First-principles data

amorphous InGaZnO4 (cooled at 270 K/ps), In atom (neighbours O at 2.07, 2.09, 2.15, 2.26 and 2.27 Å; nearest metal Zn at 3.09 Å; 5.61 Å from the defect) at an O vacancy (charge +1; the missing O was bonded to 2 In and 1 Ga; nearest metals In at 2.0 Å, In at 2.1 Å, Ga at 2.3 Å, Ga at 3.5 Å and In at 3.8 Å) / HSE06 on r2SCAN geometries (remark: a learned potential made the glass; this form is never the stable one in HSE06) / s-channel spin population in the atom's projector augmented-wave sphere: 0.002 electrons / atomic p spin population (PAW sphere): 0.001 electrons / d-orbital spin population in the atom's PAW sphere: 0.001 electrons
the reaction Ir(C2H4)2(Cp)* → Ir(C2H4)(Cp)* + C2H4* on Al/Ir-terminated IrAl(110) / rev-vdW-DF2 (remark: this method missed its lab check; only an estimate, as no saddle converged) / forward activation barrier from the adsorbed reactant: 2.06 eV / ETS relative to the gas-phase reactant: 1.39 eV
bare Ru(0001), reaction Ru(cymene)(chd) → C16H21Ru* + H* (by C-H scission; Ru(cymene)(chd) = (1,3-cyclohexadiene)(p-cymene)ruthenium) at a full inhibitor layer of aniline (bound by aniline → C6H6N* + ½ H2; 1.9 per nm²), 1.57 nm² cell, gas at 10 Pa / transition-state theory on rev-vdW-DF2//r2SCAN+rVV10 (remark: not checked against measurements; with estimated vibrations) / Arrhenius parameter Ea for the rate constant from the adsorbed state at 250 °C: 0.65 eV / base-10 logarithm of the unimolecular rate constant from the adsorbed state in s⁻¹ at 250 °C: 6.0 / log10 of the back-reaction rate constant in s⁻¹ at 250 °C: 9.0 / log10 of the probability of reaction per gas-surface collision at 250 °C: -4.5
Ge, Pt(Ge) center, M_tot = 1 μ_B at q = +1, M_tot = 0 μ_B at q = 0 / HISS (remark: the spin is unsure; such values missed their lab check) / vertical emission energy for radiative electron capture at charge state +1: 0.82 eV / vertical defect-to-conduction-band transition energy, initial charge 0: 1.05 eV / vertical photoionization energy for hole emission from charge state +1: 0.25 eV
4H-SiC (space group P63mc), C on Si's site next to interstitial H, in its lowest form at each charge / DFT-HSE06 (remark: not checked against measurements) / relaxation volume ΔV_rel of the -1 charge state, Fermi energy at the valence band edge: -1.2 Å^3 / relaxation volume in charge state -1 with the Fermi level at the conduction band minimum: -1.5 Å^3 / sensitivity of the defect formation energy to biaxial tensile strain in the (001) plane, charge state -1, electron chemical potential at the VBM: -25 meV/% / dE_f/dε for uniaxial stress ∥ [100] (ε > 0 in tension, q = -1, EF = E_VBM, min. over orientations): -67 meV/% / strain coefficient of the formation energy (tension positive) for uniaxial loading along [100] with free lateral relaxation, most positive over orientations, charge -1, Fermi level at EV: 105 meV/%
isolated neutral Cd–Ta diatomic system, lowest-energy state found, zero impact parameter, as a function of c.m. collision energy / scalar-relativistic Hartree-Fock (remark: not checked against measurements) / distance of closest approach at 300 eV: 0.969 Å / distance of closest approach at 1000 eV: 0.731 Å / distance of closest approach at 3000 eV: 0.538 Å
methylated amorphous SiO2 (a model of SiOCH), with 2.8 Si-CH3 and 1.4 OH per nm², reaction nPrCOOH → C4H7O2* + H* (by O-H scission, opening one of the surface's Si-O bonds; nPrCOOH = butanoic acid), 1.45 nm² cell, gas at 10 Pa / transition-state theory on rev-vdW-DF2//r2SCAN+rVV10 (remark: this method missed its lab check on sticking probabilities; one patch of a glass that a learned potential made; the product can fall back, so it assumes a further step that takes 1 s; the slab may have a lower form; with estimated vibrations) / common logarithm of the net per-site reaction rate in s⁻¹ at 150 °C, competition from other reactions ignored: -16.9 / common logarithm of the net per-site reaction rate in s⁻¹ at 250 °C, competition from other reactions ignored: -16.5 / common logarithm of the net per-site reaction rate in s⁻¹ at 350 °C, competition from other reactions ignored: -16.2 / common logarithm of the net per-site reaction rate in s⁻¹ at 450 °C, competition from other reactions ignored: -16.0
initially bare NiSi(010), in the setting Pnma, whose b is the shortest axis, after adsorbing 0.9 F per nm², 1.13 nm² cell / RPBE//r2SCAN+rVV10 (remark: a rebuilt layer, which a real surface needn't reach; the starting surface has a lower form) / electron work function: 4.72 eV / ΔWF vs. unmodified surface: 0.17 eV
amorphous In-Ga-Zn-O (In:Ga:Zn = 1:3:6), O atom (bonded to 2 Ga and 1 Zn; 3.90 Å from the defect) at interstitial H (charge +1; as a hydroxyl; nearest metals Zn at 2.2 Å, Zn at 2.4 Å, Zn at 2.4 Å, Ga at 2.6 Å and Zn at 2.8 Å) / DFT-r2SCAN (remark: not checked against measurements; a learned potential made the glass; includes a lasting rearrangement of the glass; without the cell's charged background, about 0.2 eV higher per unit of positive charge; with the core hole its sign may differ) / initial-state O 1s core-level shift (CLS) from the mean O binding energy in the defect-free film: 0.00 eV / O 1s binding energy shift in the initial-state approximation, relative to the same atom without the defect: 0.24 eV
isolated neutral Nb–Hg diatomic system, most stable electronic state found, E = 0 for the dissociated atoms / scalar-relativistic LDA (remark: not checked against measurements) / interaction energy at a separation of 1.4 Å: 47.53 eV / interaction energy at a separation of 1.5 Å: 31.48 eV / interaction energy at a separation of 1.6 Å: 20.76 eV / interaction energy at a separation of 1.8 Å: 8.655 eV / interaction energy at a separation of 2 Å: 3.087 eV / interaction energy at a separation of 2.2 Å: 0.584 eV
a-Si3N4 slab terminated by NH2 (4.3 nm⁻²) and NH (4.3 nm⁻²), tricarbonyl(cycloheptatriene)molybdenum adsorbed on a full inhibitor layer of acetic acid (bound by AcOH + NH2* → C2H3O2* + NH3; 4.3 per nm²), surface cell area 1.16 nm² / ωB97M-V//r2SCAN+rVV10 (remark: not checked against measurements; one patch of a glass that a learned potential made; the slab has a lower form) / molecular adsorption energy (negative if bound): -0.96 eV
amorphous Al2O3 with 7.2×10¹⁴ OH/cm², reaction Mo(MeCp)(CO)2(NO) → Mo(MeCp)(CO)(NO)* + CO (Mo(MeCp)(CO)2(NO) = dicarbonyl(methylcyclopentadienyl)(nitrosyl)molybdenum), cell footprint 1.11 nm², gas pressure set to 10 Pa / transition-state theory on rev-vdW-DF2//r2SCAN+rVV10 (remark: not checked against measurements; one patch of a glass that a learned potential made; the slab has a lower form) / Arrhenius activation energy for desorption of the gaseous product at 250 °C: 0.10 eV / log10[k_des(product) (s⁻¹)] at 250 °C: 12.9
clean (0001) facet of Co, MoOCl4 adsorbed, surface cell area 0.84 nm² / rev-vdW-DF2//r2SCAN+rVV10 (remark: this method missed its lab check on desorption; the adsorbed molecule has a nearly broken bond) / molecular adsorption energy (negative if bound): -3.45 eV
amorphous HfO2 with 6.7 OH per nm², reaction MoO2Cl2 → MoO2Cl* + Cl* at a full inhibitor layer of (dimethylamino)trimethylsilane (bound by SiMe3(NMe2) + H* → SiC3H9* + C2H7N; 2.5 per nm²), less one molecule per cell,, 1.19 nm² cell / rev-vdW-DF2//r2SCAN+rVV10 (remark: not checked against measurements; one patch of a glass that a learned potential made) / adsorbed-product state energy with respect to the isolated reactants: -1.39 eV
CH3* → CH2* + H* on C49 TiSi2(021) (Si-terminated, a < c < b setting) / RPBE//rev-vdW-DF2 / forward activation barrier from the adsorbed reactant: 1.01 eV
single N-for-O substitution in an amorphous oxide with cation composition In:Ga:Zn = 1:1:4, at the oxygen position bound to zinc at 1.87, 1.92 and 1.93 Å and to indium at 2.24 Å before defect formation / HSE06 (relaxed in HSE06) (remark: a learned potential made the glass; not checked against measurements, and a related check on crystals missed; one site in one model) / effective U parameter (correlation energy): -0.09 eV
Ga2O3 in the amorphous phase, O atom (bonded to 3 Ga; 3.04 Å from the defect) at an O vacancy (charge +2; the missing O was bonded to 4 Ga; nearest metals Ga at 1.9 Å, Ga at 2.1 Å, Ga at 2.4 Å, Ga at 2.6 Å and Ga at 3.1 Å) / DFT-r2SCAN (remark: not checked against measurements; a learned potential made the glass; without the cell's charged background, about 0.2 eV higher per unit of positive charge; with the core hole its sign may differ) / initial-state O 1s core-level shift (CLS) from the mean O binding energy in the defect-free film: 0.07 eV / O 1s binding energy shift in the initial-state approximation, relative to the same atom without the defect: 0.09 eV
single N-for-O substitution in an amorphous oxide with cation composition In:Ga:Zn = 2:2:1, on a threefold-coordinated O site with In neighbors at 2.04, 2.06 and 2.07 Å in the pristine host / DD-PBE0 (remark: a learned potential made the glass; not checked against measurements, and a related check on crystals missed; a single hole may be bound too weakly; one site in one model) / effective U parameter (correlation energy): -0.05 eV
one N atom replacing one Si atom 4.4 Å under the Si-terminated (112) face of WSi2 in its tetragonal form, nitrogen relaxes away from the ideal site / BEEF-vdW on rescaled rev-vdW-DF2 geometries (remark: the same calculation in rev-vdW-DF2 missed its lab check on pure metals) / substitutional incorporation energy (N source: gaseous NH3 minus 3/2 H2, Si sink: crystalline Si): 4.23 eV
bare Cu(100), ordered monolayer of the phosphonic acid C18H39O3P (R-PO(OH)2 → RPO3* + H2, R = octadecyl) / BEEF-vdW on rev-vdW-DF2 geometries (remark: this kind of calculation missed its lab check) / packing density with the lowest energy per molecule among 3.94, 4.51 and 5.26: 3.94 molecules/nm²
initially bare W(110), after adsorbing 4.7 O per nm², 0.85 nm² cell / r2SCAN+rVV10 (remark: from a provisional projection) / back-bond strength as mean ICOHP before modification, W–W bonds that stay intact at surface W bonding to 1 added O: -2.60 eV / post-modification mean ICOHP of surviving W-W back bonds at surface W bonded to 1 added O: -2.41 eV
zinc-blende SiGe (space group F-43m), interstitial H next to interstitial O, an ordered alloy, charge -1, Cs symmetry, local vibrational mode: the 4th highest of 8, a bend or wag of H across its bond to Si / DFT-r2SCAN / proportion of the vibrational mode's kinetic energy localised on the hydrogen of the defect: 0.97 / fraction of the mode's kinetic energy on a Si atom 1.60 Å from the defect's H atom: 0.03 / tilt of the defect H atom's oscillation direction away from ⟨110⟩: 1 degrees
diamond cubic Si (space group Fd-3m), interstitial C next to interstitial H, charge 0, spin 1/2, about C1 symmetry, nucleus: H with 1 C at 1.10 Å, part of the defect, 2.33 Å from the atom with the most spin / DFT-HSE06 / weakest principal component of the ¹H hyperfine interaction: 1.45 MHz / intermediate-magnitude principal value of the ¹H hyperfine tensor: -2.29 MHz / largest-magnitude principal value of the ¹H hyperfine tensor: -2.88 MHz
aqueous [Sn(SO4)(OH)2(H2O)3], octahedral, singlet, ligand bound by 1 sulfuryl O; ligand, in any protonation state: sulfate / B3LYP-D4/C-PCM with no outer waters / maximum harmonic vibrational wavenumber: 3778 cm-1
EtOH adsorbed on AlN(0001), with NH2 on three in four of the top Al atoms and NH3 on the rest, adsorbed as the whole molecule, 1.00 per square nanometre / ωB97M-V//r2SCAN+rVV10 (remark: not checked against measurements; the slab has an unscreened polarization field) / adsorption energy (negative if bound): -0.46 eV
rutile-type TiO2 with 1 Al and 1 Sb substituted on the Ti sublattice per 8-formula-unit cell, lowest-energy configuration found, relaxed to zero stress, space group Cm, parent rutile axes with a ≤ b / DFT-PBEsol (remark: the same calculation in PBEsol on the r2SCAN+rVV10 structure missed its lab check) / electronic dielectric constant along a: 6.18 / high-frequency dielectric constant along b: 6.18 / cc component of the high-frequency dielectric tensor ε∞: 7.26
MoHO2Cl adsorbed on the Mo (110) facet / rev-vdW-DF2 / adsorbate net charge from Bader charge analysis: -2.14 e / adsorption-induced work function shift Δφ for a surface area of 1.12 nm² per adsorbate: 0.48 eV / highest harmonic vibrational frequency of the adsorbate: 1133 cm-1
bare monoclinic ZrO2(-111), Cl atom (in AlCl2; bonded to Al, and to Zr of the surface) of reacted AlCl3 (split into AlCl2 (on O and Zr) and Cl (on Zr)), coverage 0.75 per nm² / PBEsol ΔSCF on r2SCAN+rVV10 geometries (remark: not checked against measurements; other products may be lower) / Cl 2p3/2 BE shift (reference: Cl attached to Al in AlCl3 vapor): -2.13 eV
reaction (CF3CO)2O(g) + e⁻ → CF3C(O)OCO(g) + CF3⁻(g), parent molecule: trifluoroacetic anhydride / PBE0-D3(BJ)//ωB97X-D3(BJ) (remark: not checked against measurements) / minimum energy thermochemically required for the reaction at 0 K: 2.11 eV
bare Rh(111), Cl atom (bonded to 3 Rh of the surface; one of 2 alike) of the adsorbed product of the step MoO2Cl* → MoO2* + Cl* (earlier: MoO2Cl2 dissociates at its bond to Cl), coverage 1.01 per nm² / r2SCAN on r2SCAN+rVV10 geometries (remark: the product may have lower forms) / Cl Bader charge (ground state): -0.36 e / final-state partial charge on Cl from Bader analysis, including the charge of the core hole: 0.01 e / adsorbate's uptake of Bader electrons in response to core ionisation (overstates the charge transfer): 0.68
aqueous reaction H2O2 + H16Si10 (SMILES [SiH2]1[SiH]2[SiH2][SiH]3[SiH2][SiH]1[SiH2][SiH]([SiH2]2)[SiH2]3) → H2O + H16OSi10 (SMILES O[Si]12[SiH2][SiH]3[SiH2][SiH]([SiH2][SiH]([SiH2]3)[SiH2]1)[SiH2]2), 1 molar in pure water, molecules treated as undissociated, explicit solvent omitted / ωB97M-V/SMD//B3LYP-D4 (remark: checked against only a few measurements) / Gibbs free energy of reaction at 25 °C: -394.9 kJ mol⁻¹ / electronic energy difference ΔEel (products minus reactants): -412.1 kJ mol⁻¹
elementary step H2* + Br* → HBr* + H* on Al3Ta(110) with Al termination / rev-vdW-DF2 (remark: not checked against measurements) / surface reaction energy ΔE, each adsorbate in its own cell: 1.54 eV